Simulation summary

Calculations on NaMgAs (#129) with PET-OMat-S (machine-learned potential) yield a bulk modulus of 32 GPa. With SevenNet-l3i5 (machine-learned potential), we obtain for Na2Ca6BiSbO12 (#148) a bulk modulus of 80 GPa. Calculations on PdNi3Si4 (#6) with PET-OMat-S (machine-learned potential) yield a bulk modulus of 158 GPa. Calculations on Sc3GaSi (#221) with PET-OMAD-S (machine-learned potential) yield a bulk modulus of 60 GPa. Calculations on ordered PtSi0.25Ge0.75 (#107) with MACE-MPA-0 (machine-learned potential) yield a bulk modulus of 159 GPa. With PBE, we obtain for ReZn (#221) (fixed MnZn cell) a bulk modulus of 276 GPa. With PET-OMat-S (machine-learned potential), we obtain for HfSnC2 (#156) a bulk modulus of 137 GPa. Experimentally, Au (Fm-3m) has a bulk modulus of 167 GPa. Calculations on gold with PBE yield a bulk modulus of 140 GPa. Calculations on SnBi (#225) with optB86b-vdW yield a bulk modulus of 50 GPa. Calculations on LiFeSnO4 (#119) with SevenNet-0 (machine-learned potential) yield a bulk modulus of 110 GPa. Calculations on Ga6PN5 (#157) with PET-OMAD-S (machine-learned potential) yield a bulk modulus of 155 GPa. With r²SCAN, we obtain for ordered Sn0.5Ge0.5 (#194) a bulk modulus of 59 GPa. Calculations on SnC3 (#115) with PET-OMAD-S (machine-learned potential) yield a bulk modulus of 200 GPa. Calculations on MgAg3 (#221) (fixed MgPd3 cell) with EAM (force field) yield a bulk modulus of 159 GPa. Calculations on Li4NiPdAs4 (C2/m) with PET-OMat-S (machine-learned potential) yield a bulk modulus of 47 GPa. With PET-OMat-S (machine-learned potential), we obtain for TlGaPAs (Pmm2) (on the lattice of TlInPAs) a bulk modulus of 29 GPa. Calculations on TaGe (#109) with PBE yield a bulk modulus of 158 GPa. Calculations on La4Zr3O12 (#148) with MACE-MPA-0 (machine-learned potential) yield a bulk modulus of 136 GPa. Experiment gives GaN (P63mc) a bulk modulus of 194 GPa (hexagonal, Voigt average of measured single-crystal stiffnesses). Calculations on gallium mononitride with PBE yield a bulk modulus of 176 GPa. Calculations on Mn6FeNi (Pm-3) with PBE (remark: doubtful) yield a bulk modulus of 274 GPa. With SevenNet-l3i5 (machine-learned potential), we obtain for TaSi2C3 (Imm2) a bulk modulus of 176 GPa. Calculations on HfPtS4 (#10) with PET-OMat-S+D3(BJ) (machine-learned potential) yield a bulk modulus of 44 GPa. With PBEsol, we obtain for NiPd3 (#221) a bulk modulus of 218 GPa. With GFN1-xTB (tight binding), we obtain for Co3PtSi4 (R3) a bulk modulus of 146 GPa.